Computed values

Task: estimate the rev-vdW-DF2 result for the band of the symmetric Sn-N stretch of N bonded to two C and Sn (mixed with the skeletal bend at N bonded to two C and Sn; one mode per cell) at the reacting site after the step O-SiMe3* + Sn(NMe2)4 → O-Sn(NMe2)3* + SiMe3(NMe2) (earlier: SiMe3(NMe2) binds at O-H and loses NMe2 as HNMe2) on α-cristobalite SiO2(101) with a single-silanol density of 4.9 nm⁻² (cell area 1.6 nm²) (remark: such values missed their lab check in r2SCAN+rVV10; the product may have lower forms).
Answer: harmonic frequency ω 476 cm^-1